[r2SCAN] Pa2CmO6 (space group P-3m1): plasma frequency = 1.19 eV, rms Fermi velocity = 1.55 ×10⁵ m/s, resistivity times mean free path = 56.5 ×10⁻¹⁶ Ω m², lowest plasma frequency = 0.15 eV, highest plasma frequency = 1.46 eV, resistivity times mean free path along best axis = 38.0 ×10⁻¹⁶ Ω m²
[r2SCAN] AgTaF6 (space group R-3): field gradient Vzz (Ag) = -2.54 ×10²¹ V/m², field gradient's asymmetry (Ag) = 0.00, field gradient Vzz (Ta) = -3.01 ×10²¹ V/m², field gradient's asymmetry (Ta) = 0.00, quadrupole coupling size (Ta) = 231 MHz, highest NQR line (Ta) = 49.5 MHz